| Crystal | Space group | Case | Method | Remark | Result |
|---|---|---|---|---|---|
| Be<sub>4</sub>Si<sub>4</sub>SbNAs<sub>6</sub> | P1 | - | r2SCAN+D3(BJ) | doubtful: the gap is so narrow that the bands may be inverted | mean electron mass 0.28 m_e |
| CoNi<sub>3</sub>Au<sub>2</sub>Cu<sub>2</sub>N<sub>2</sub> | Fmmm | - | LDA | doubtful: it includes the strain energy of another functional's geometry | energy of mixing from Ni2AuCuN and Co2AuCuN in the P4/mmm structure 6.676 meV/atom |
| ordered WS0.5Se0.5Te | P3m1 | point defect As_S, 1/4 substitution | MACE-MPA-0+D3(BJ) (machine-learned potential) | - | substitution energy 1.4 eV |
| L12 TaRh<sub>3</sub> | - | tantalum-site antimony, 1/8 substitution | r2SCAN+SOC | - | density of states within about 0.4 eV of the Fermi level 0.587 states/eV per atom |
| TiZrCN | R3m | Se substituting for N, 1 in 7 | PBEsol | - | substitution energy 3.5 eV |
| Hf<sub>2</sub>Cr<sub>3</sub>Si | P6<sub>3</sub>/mmc | - | SOGGA | - | density of states within about 0.4 eV of the Fermi level 0.922 states/eV per atom |
| MgPd3Au12 | P4/mmm | neutral Mg-on-Au antisite (site 4 of 5), 32-atom cell | r2SCAN | - | density of states within about 0.4 eV of the Fermi level 0.288 states/eV per atom |
| C<sub>3</sub>NH<sub>5</sub>Br | - | free-standing 2D crystal | r2SCAN | - | lattice constant a 5.541 Å; lattice constant b 9.009 Å; height between the outermost atoms 3.886 Å |
| CdHg6Te7 | R3m | neutral Te vacancy (site 2 of 7), 42-atom cell | PBEsol | - | mean outward shift of the defect site's first shell of neighbours 0.010 Å; largest shift of a host atom 1.624 Å |
| TiFeIrGa | F-43m | - | HSE06 | - | theoretical smallest direct gap 1.364 eV |
| Sr<sub>2</sub>Sc<sub>4</sub>SO<sub>7</sub> | C2/m | - | rMS-RPBEl | doubtful: it includes the strain energy of another functional's geometry | energy of formation -3.0 eV/atom |
| Pd<sub>3</sub>V<sub>2</sub>S<sub>8</sub> | P-3m1 | free-standing 2D crystal, 1-layer | r2SCAN+D3(BJ)-ATM | - | theoretical smallest direct gap 2.004 eV |
| Ba<sub>8</sub>Bi<sub>5</sub>Se | I-4 | neutral vacant bismuth site (site 2 of 2), 28 atoms per supercell | optB88-vdW | - | density of states within about 0.4 eV of the Fermi level 0.131 states/eV per atom |
| Ti<sub>2</sub>Nb<sub>3</sub>Ru<sub>5</sub> | C2/m | (100)-oriented surface, slab thickness = 19.4 Å | HSE06 | doubtful: it includes the strain energy of another functional's geometry | surface energy 2.5 J/m2 |
| SnZnSe<sub>2</sub> | P6<sub>3</sub>mc | free-standing 2D crystal, 3-layer stack | r2SCAN+D3(BJ) | doubtful | ionization energy 6.5 eV |
| Ta<sub>5</sub>Mo<sub>2</sub> | R-3m | (0001)-oriented surface, slab thickness = 6.5 Å | TM | doubtful: it includes the strain energy of another functional's geometry | surface energy 3.9 J/m2 |
| ZrNiCuAl | P-6m2 | - | r2SCAN | - | density of states within about 0.2 eV of the Fermi level 0.580 states/eV per atom |
| NbW<sub>4</sub>S<sub>8</sub>Se<sub>2</sub> | Cm | neutral vacant tungsten site (next to 4 S and 2 Se), 30-atom supercell, referenced to the pure elements | r2SCAN | doubtful: it includes the strain energy of another functional's geometry | defect formation energy 5.7 eV |
| BaAuAl<sub>6</sub> | P4/mmm | neutral gold on the aluminum site (5-fold site), 32-atom supercell, referenced to the pure elements | r2SCAN | - | defect formation energy -1.2 eV |
| IrCo<sub>5</sub> | P-62m | (10-10)-oriented surface, slab thickness = 7.5 Å | r2SCAN | - | work function 4.4 eV |
| Co<sub>5</sub>Ni<sub>4</sub> | I4/mmm | cobalt-site palladium (next to 8 Co and 4 Ni), 1/15 substitution | PBEsol | - | density of states within about 0.4 eV of the Fermi level 1.092 states/eV per atom; spin polarisation near the Fermi level -59.87 %; net spin moment of the cell 30.64 μB; largest spin moment on one atom 1.713 μB |
| La<sub>2</sub>Ag<sub>2</sub>O<sub>5</sub> | C2/m | (100)-oriented surface, slab thickness = 6.1 Å | r2SCAN | - | theoretical band gap 0.0 eV |
| Au<sub>3</sub>Cu | R-3m | - | HSE06 | - | density of states within about 0.2 eV of the Fermi level 0.234 states/eV per atom; mean Fermi velocity 14.54 10⁵ m/s |
| Zr2Sn3S10 | P-3m1 | Al substituting for Sn (site 2 of 2), 1 in 9 | LDA | doubtful: it includes the strain energy of another functional's geometry | substitution energy -0.9 eV |